AgIr2F11 (I4/mcm) by r²SCAN -> calculated energy gap 0.21 eV